SCC-DFTB (tight binding) predicts that the dhcp Ag (101̄0) surface (7.4 Å slab) has a γ_surf of 1.12 J/m². As measured, Ag (Fm-3m) has a mean surface energy of 1.14 J/m². PBEsol predicts that the ordered Hg₀.₅Zn₀.₅Se₀.₅Te₀.₅ (112̄0) surface (#156) (6.5 Å slab) has a γ_surf of 0.24 J/m². PW91 gives the (010) surface of MgZn3O4 (Amm2) (11.9 Å film) (remark: doubtful: it includes the strain energy of another functional's geometry) a γ_surf of 2.57 J/m². PBE predicts that the (010) surface of Ni2GeSi (P21/m) (3.4 Å film) has a γ_surf of 1.30 J/m². PET-OMat-S (machine-learned potential) predicts that the L12 ZrIr₃ (111) surface (11.5 Å slab) has a γ_surf of 2.13 J/m². LDA predicts that the (100) surface of Mg3NP (Pnma) (11.8 Å film) (remark: doubtful: it includes the strain energy of another functional's geometry) has a γ_surf of 1.36 J/m². PET-MAD-S 1.6 (machine-learned potential) predicts that the LuZrAu₄ (100) surface (#12) (8.9 Å slab) has a γ_surf of 1.47 J/m². MACE-MPA-0 (machine-learned potential) gives the TiCoSi (100) surface (#62) (9.2 Å slab) a γ_surf of 2.80 J/m². PBEsol predicts that the tetragonal LaVO₄ (100) surface (11.3 Å slab) (remark: doubtful: it includes the strain energy of another functional's geometry) has a γ_surf of 0.47 J/m². PET-MAD-S 1.6 (machine-learned potential) gives the HfTa₂Si₆ (001) surface (#21) (13.3 Å slab) a γ_surf of 2.29 J/m². SevenNet-l3i5 (machine-learned potential) gives the ordered In₀.₆Ga₀.₄P₀.₈As₀.₂ (112̄0) surface (#160) (8.2 Å slab) a γ_surf of 0.56 J/m². PBEsol predicts that the AuCuAl₄ (100) surface (#97) (12.3 Å slab) has a γ_surf of 1.32 J/m². PBE gives the Ta₂Co (101) surface (#140) (9.7 Å slab) a γ_surf of 2.78 J/m². MACE-MPA-0+D3(BJ) (machine-learned potential) predicts that the monoclinic InTaO₄ (010) surface (11.6 Å slab) has a γ_surf of 1.07 J/m². SevenNet-0 (machine-learned potential) predicts that the (0001) surface of TaGe2 (P6222) (6.7 Å film) has a γ_surf of 1.17 J/m². PBE predicts that the Li₂SbNbO₆ (112̄0) surface (#148) (10.4 Å slab) has a γ_surf of 1.08 J/m². MACE-MPA-0 (machine-learned potential) predicts that the In₂AlAs₃ (010) surface (#9) (19.2 Å slab) has a γ_surf of 0.53 J/m². PBEsol gives the SiO₂ (010) surface (#33) (14.3 Å slab) (remark: doubtful: it includes the strain energy of another functional's geometry) a γ_surf of 1.97 J/m². Experimentally, SiO2 (amorphous) has a mean surface energy of 0.26 J/m² (siloxane (Si-O-Si) surface). PET-OMat-S (machine-learned potential) predicts that the ordered Cd₀.₇₅Hg₀.₂₅Te (010) surface (#8) (6.9 Å slab) has a γ_surf of 0.15 J/m². PBE+D3 predicts that the tetragonal CsO₂ (100) surface (#139) (6.7 Å slab) has a γ_surf of 0.31 J/m². SevenNet-l3i5 (machine-learned potential) predicts that the (100) surface of Sr2HfRuO6 (I4/m) (11.4 Å film) has a γ_surf of 1.09 J/m². PBE+D3(BJ) gives the (110) surface of AlSb (F-43m) (13.2 Å film) (remark: doubtful: it includes the strain energy of another functional's geometry) a γ_surf of 0.74 J/m². r2SCAN gives the (110) surface of VMoNi4 (C2/m) (4.9 Å film) (remark: doubtful: it includes the strain energy of another functional's geometry) a γ_surf of 3.09 J/m². PBE+rVV10L predicts that the (10-10) surface of AlCu (R-3m) (7.1 Å film) (remark: doubtful: it includes the strain energy of another functional's geometry) has a γ_surf of 1.18 J/m². r2SCAN predicts that the (100) surface of gamma-P3N5 (Imm2) (6.5 Å film) has a γ_surf of 3.82 J/m². PBEsol predicts that the (11-20) surface of TiCrSb2 (P-3m1) (8.1 Å film) has a γ_surf of 1.36 J/m². r2SCAN predicts that the (001) surface of In2MoO6 (P42/mnm) (19.3 Å film) has a γ_surf of 1.37 J/m². rev-vdW-DF2 gives the (110) surface of MoB4 (Immm) (7.6 Å film) (remark: doubtful: it includes the strain energy of another functional's geometry) a γ_surf of 2.32 J/m². PET-OMat-S (machine-learned potential) gives the HfTaN₂ (112̄0) surface (#187) (9.1 Å slab) a γ_surf of 2.06 J/m². PBE predicts that the (110) surface of LaAlGe (I41md) (7.7 Å film) has a γ_surf of 0.95 J/m². PBE gives the PtNiGa₂ (110) surface (#123) (4.2 Å slab) (remark: doubtful: it includes the strain energy of another functional's geometry) a γ_surf of 0.72 J/m². LDA gives the InGaS₃ (001) surface (#12) (21.0 Å slab) (remark: doubtful: it includes the strain energy of another functional's geometry) a γ_surf of 0.87 J/m².